DFT results

Formula	Space group	Case	experiment	Functional	Remark	Result
InAlO₃ (indium aluminum oxide)	R3c	-	-	SevenNet-0 (machine-learned potential)	-	single-crystal elastic constant C44 71.98 GPa; polycrystalline Poisson's ratio ν (Hill average) 0.284; longitudinal sound velocity vl (polycrystalline) 6.723 km s⁻¹; aggregate shear-wave velocity VS 3.692 km s⁻¹; Debye temperature from elastic constants 558.5 K
PbNi₂O₃ (lead nickel oxide)	Cmmm	-	-	DFT-PBEsol	-	average DOS within approximately ±0.2 eV of the Fermi level 0.651 states/eV per atom; spin polarisation in the vicinity of the Fermi level -29.82 %; largest on-site spin moment 0.224 μB
NiCo₂Se₄ (nickel cobalt selenide)	Fd-3m	-	-	DFT (r2SCAN)	-	E_f -0.38 eV/atom
ScIn₂AlO₆ (scandium indium aluminum oxide)	R3	-	-	DFT (r2SCAN)	-	effective mass of electrons 0.36 m₀
intermetallic WMnFe₄	P6₃mc	-	-	SevenNet-0 (machine-learned potential)	-	E_f -0.04 eV/atom
CrVO4-type iron phosphate	-	-	FePO4 (phase not stated): formation enthalpy -299.6 kcal/mol (298 K)	revTPSS	doubtful: it includes the strain energy of another functional's geometry	E_f -1.75 eV/atom
SrCrAlO₄ (strontium chromium aluminum oxide)	C2	-	-	PBE+U	-	net magnetic moment μ 0.43 μB per atom
In3AlP3As	Amm2	at 2 GPa	-	DFT-PBE	-	distance from aluminum to the furthest atom in its first coordination sphere 2.689 angstrom; volumetric strain -2.553 %
intermetallic Fe₂CoPd₂Ni	Amm2	-	-	PET-OMat-S (machine-learned potential)	-	wavenumber of the lowest-lying optical phonon at the Brillouin zone centre (negative if imaginary) 116.9 cm-1
In₂GaP₃ (indium gallium phosphide)	C222₁	-	-	DFT-PBE	-	effective mass of electrons 0.06 m₀
MgCuAl2	Cmcm	-	-	DFT (LDA)	-	average DOS within approximately ±0.2 eV of the Fermi level 0.275 states/eV per atom
Pd₅PtGe₃ (palladium platinum germanide)	Amm2	(001) biaxial strain, ε = +1.5%	-	DFT-PBEsol	-	calculated bandgap 0.00 eV
C₂SiTi	P6₃mc	keeping the ZrSiC₂ lattice	-	DFT-PBEsol	-	nearest-neighbor distance averaged over all atoms 2.012 angstrom; ⟨d⟩ from the Ti site to its 4 NNs 2.093 angstrom
GeF₂ (germanium difluoride)	Pnma	(001) biaxial strain, ε = +0.75%	-	PBE+D3(BJ)	-	calculated direct gap Eg,dir 4.374 eV
Ca₃Hf₃Al₂C₂ (calcium hafnium aluminum carbide)	P-4m2	+0.5% uniaxial strain parallel to [110]	-	DFT-PBE	-	calculated bandgap 0.00 eV
intermetallic CoPtCu₆	P-6m2	-	-	DFT-PBE	-	atomic volume 12.5 Å³/atom
Nb (niobium)	Im-3m	(001) biaxial strain, ε = -0.75%	unstrained Nb (Im-3m): density 8.6 g/cm³ (fibre)	DFT-PBEsol	-	mass density 8.887 g/cm^3; nearest-neighbor distance averaged over all atoms 2.825 angstrom; minimum first-shell coordination distance d_min of Nb 2.825 angstrom; distance from niobium to the furthest atom in its first coordination sphere 2.825 angstrom; (001) out-of-plane strain 0.794 %
CdHgZr₂S₆ (cadmium mercury zirconium sulfide)	R32	-	-	PBE0@PBE	-	calculated direct gap Eg,dir 2.996 eV
SnC (tin carbide)	P3m1	at p = 4.5 GPa	-	PET-MAD-S 1.6 (machine-learned potential)	-	atomic volume 15.6 Å³/atom
Fe₃Al (triiron aluminide)	P6₃/mmc	at p = 12 GPa	-	DFT-PBEsol	-	nearest-neighbor distance averaged over all atoms 2.435 angstrom; shortest Fe nearest-neighbor distance 2.412 angstrom
MoSSe₃Ta	P3m1	(0001) biaxial strain, ε = +2%	-	PBE+D3(BJ)	-	average DOS within approximately ±0.2 eV of the Fermi level 0.451 states/eV per atom; E_strain 10.32 meV/atom; average in-plane stress (tensile positive) 4.219 GPa
MgGeN2	R-3m	-	-	revTPSS	-	hole conductivity effective mass (directional harmonic mean) 0.963 m₀
BrHg₂P	R-3m	-	-	PBE+D3(BJ)	-	E_f -0.05 eV/atom
KNaMg₂As₂ (potassium sodium magnesium arsenide)	P4mm	-	-	PET-OMAD-S (machine-learned potential)	-	Hill shear modulus 16.53 GPa; E_VRH 41.82 GPa; single-crystal elastic constant C11 67.19 GPa; single-crystal elastic constant C12 8.64 GPa; single-crystal elastic constant C13 18.08 GPa; single-crystal elastic constant C33 44.77 GPa
Cd₃Cu₃P₄ (cadmium copper phosphide)	P-42m	-	-	PET-OMAD-S (machine-learned potential)	-	atomic volume 18.8 Å³/atom
GeSSnTe	P4/mmm	at p = 2 GPa	-	DFT (r2SCAN)	-	cell length a 4.197 angstrom; c-axis length 5.771 angstrom; mass density 5.733 g/cm^3; nearest-neighbor distance averaged over all atoms 2.886 angstrom; minimum first-shell coordination distance d_min of Sn 2.886 angstrom; distance from tin to the furthest atom in its first coordination sphere 2.968 angstrom
HfZr₃Se₈ (hafnium zirconium selenide)	P-4m2	-	-	r2SCAN+D3(BJ)	-	atomic volume 23.7 Å³/atom
TiCrP₄ (titanium chromium phosphide)	Pnnm	-	-	DFT-PBE	-	net magnetic moment μ 0.00 μB per atom
LaYO₃ (lanthanum yttrium oxide)	P-3m1	-	-	r2SCAN+D3(BJ)	-	effective mass of electrons 1.03 m₀
ZnSiO₃ (zinc metasilicate)	Imm2	starting from the monoclinic Cm structure	-	DFT-PBEsol	-	static εr 13.0
intermetallic MnFe₃	P-6m2	-	-	MACE-MPA-0 (machine-learned potential)	-	atomic volume 10.3 Å³/atom
VRuSi (vanadium ruthenium silicide)	P-62m	keeping the MoRuSi lattice	-	DFT-PBE	-	density of states at the Fermi level 0.943 states/eV per atom; spin polarisation in the vicinity of the Fermi level 40.25 %; largest on-site spin moment 0.531 μB